First-principles data

compound  symmetry  case  theory  computed E$_{gap}$ [eV]
Ti$_{2}$V$_{2}$C$_{3}$  R3m  +1% biaxial strain in the (0001) plane  MN15-L  0.00